Simulation summary

formula	system	method	remark	d(H–H) at the TS (bond formed) [Å]	TS bond length of the B–H bond that is cleaved [Å]	TS bond length of the Ge–H bond that is cleaved [Å]	ν_i(TS), lower bound [cm^-1]
otherwise hydrogen-terminated Si(001) 2x1 surface	reaction BH2* + H* → BH* + H2(g) (elimination from an adsorbed fragment; the group's H leaves with the other site's H) at neighbouring atoms of two dimers in one row (Ge-BH2 and Ge-H), 2.36 nm² cell	r²SCAN+rVV10	other bonds change too; the surface rearranged as it relaxed	0.78	1.97	2.54	283